Relaxed structures from a DFT study of the reaction Rh(CH2CHCH2)(CO)2* → Rh(CO)2* + CH2CHCH2* on Al/Rh-terminated RhAl(110) precovered with 7.9 H per nm²

They can include metastable forms and reference structures, such as a clean host or a free molecule. Learned potentials proposed many of the starting structures, and made any amorphous part.

A slab (Al32H8Rh32), relaxed in rev-vdW-DF2 with the first 32 atoms held:
72
Lattice="10.3569 0 0 -3.4523 9.7646 0 0 0 25" pbc="T T F"
Rh 0.863 1.221 6
Al 3.452 1.221 6
Rh 6.042 1.221 6
Al 8.631 1.221 6
Al 0 3.662 6
Rh 2.589 3.662 6
Al 5.178 3.662 6
Rh 7.768 3.662 6
Rh -0.863 6.103 6
Al 1.726 6.103 6
Rh 4.315 6.103 6
Al 6.905 6.103 6
Al -1.726 8.544 6
Rh 0.863 8.544 6
Al 3.452 8.544 6
Rh 6.042 8.544 6
Al 0 0 8.114
Rh 2.589 0 8.114
Al 5.178 0 8.114
Rh 7.768 0 8.114
Rh -0.863 2.441 8.114
Al 1.726 2.441 8.114
Rh 4.315 2.441 8.114
Al 6.905 2.441 8.114
Al -1.726 4.882 8.114
Rh 0.863 4.882 8.114
Al 3.452 4.882 8.114
Rh 6.042 4.882 8.114
Rh -2.589 7.324 8.114
Al 0 7.324 8.114
Rh 2.589 7.324 8.114
Al 5.179 7.324 8.114
Rh 0.846 1.233 10.186
Al 3.437 1.199 10.227
Rh 6.018 1.231 10.229
Al 8.629 1.221 10.246
Rh 2.607 3.642 10.229
Al 0 3.665 10.248
Al 5.177 3.66 10.236
Rh 7.75 3.678 10.223
Rh -0.845 6.094 10.188
Al 1.727 6.102 10.246
Rh 4.336 6.093 10.222
Al 6.918 6.122 10.231
Al -1.726 8.544 10.233
Rh 0.88 8.532 10.186
Al 3.456 8.545 10.249
Rh 6.028 8.558 10.188
Rh -2.582 7.334 12.239
Rh -0.876 9.745 12.233
Rh -0.854 2.436 12.332
Al 6.891 2.454 12.349
Rh 0.83 4.911 12.338
Al 3.468 4.872 12.348
Rh 2.581 7.33 12.332
Rh 4.354 9.743 12.338
Al 1.725 2.388 12.373
Rh 4.297 2.415 12.364
Al -1.722 4.918 12.382
Rh 6.054 4.9 12.362
Al 5.21 7.34 12.383
Al -0.037 7.351 12.444
Al -3.414 9.739 12.444
Al 1.678 9.746 12.373
H 8.238 1.518 13.365
H 0.362 3.426 13.364
H 2.135 5.832 13.365
H 3.111 8.805 13.364
H 5.11 1.711 13.605
H 3.358 2.943 13.604
H 6.965 4.37 13.611
H 5.258 5.588 13.613
